First-principles data

According to DFT (LDA), a 2D slab of HfTeSe2 has a work function φ of 4.94 eV.
At the DFT-PBEsol level, a 2D slab of GeSc2SeTe3 (remark: doubtful) shows a work function φ of 5.48 eV.
At the DFT-PBEsol level, a 2D slab of ZrSiTe (zirconium silicon telluride) shows a work function φ of 4.74 eV.
At the DFT-PBE level, a 2D slab of WTiTe4 shows a work function φ of 5.00 eV.
According to DFT-PBEsol, a 2D slab of CuSn3O4 (+3% uniaxial strain in its plane, at right angles to a shortest lattice vector) (remark: doubtful) has a work function φ of 4.91 eV.
At the optB86b-vdW level, a 2D slab of MoVS4 (+2% uniaxial strain in its plane, at right angles to a shortest lattice vector) shows a work function φ of 6.13 eV.
According to DFT-r2SCAN, a sheet of V2MoReS8 (+1.5% uniaxial strain in its plane, at right angles to a shortest lattice vector) has a work function φ of 5.90 eV.
At the DFT-PBE level, a 2D slab of CuAlPBr (+0.5% biaxial strain in its plane) (remark: doubtful) shows a work function φ of 4.47 eV.
At the DFT (LDA) level, a sheet of NbS2 shows a work function φ of 6.38 eV.
At the AM05 level, a sheet of FeCl2 (on the lattice of MgCl2) shows a work function φ of 5.45 eV.
At the DFT-PBE level, a 2D slab of TaMoSe4 shows a work function φ of 5.41 eV.
According to DFT-PBEsol, a 2D slab of TiSnSSe3 (+1% uniaxial strain along a shortest lattice vector) (remark: doubtful) has a work function φ of 5.75 eV.
At the DFT-PBEsol level, a sheet of HfSe2 (on the lattice of TiSe2) shows a work function φ of 5.08 eV.
According to DFT (LDA), a 2D slab of Cr3S4 has a work function φ of 5.24 eV.
At the DFT-r2SCAN level, a 2D slab of HfSnS2Se2 (+1.5% biaxial strain in its plane) shows a work function φ of 6.25 eV.
At the DFT-r2SCAN level, a 2D slab of WTe2 (tungsten ditelluride) shows a work function φ of 4.51 eV.
At the DFT (LDA) level, a 2D slab of ZrSnSe4 shows a work function φ of 6.04 eV.
At the revPBE level, a 2D slab of NbSe2 (niobium diselenide) (+1.2% uniaxial strain in its plane, at right angles to a shortest lattice vector) shows a work function φ of 5.46 eV.
According to DFT (LDA), a 2D slab of ZrVAs2Cl2 (remark: doubtful) has a work function φ of 5.19 eV.
At the DFT-PBE level, a 2D slab of Nb3S4Se2 shows a work function φ of 5.81 eV.
According to DFT-r2SCAN, a 2D slab of WSe2 (tungsten diselenide) (+2.4% biaxial strain in its plane) has a work function φ of 5.35 eV.
According to DFT (LDA), a 2D slab of HfVS4 has a work function φ of 5.88 eV.
At the revPBE level, a 2D slab of WTiSe3Te (remark: doubtful) shows a work function φ of 5.33 eV.
At the DFT-PBEsol level, a 2D slab of HfVSe4 (-1% uniaxial strain along a shortest lattice vector) shows a work function φ of 5.32 eV.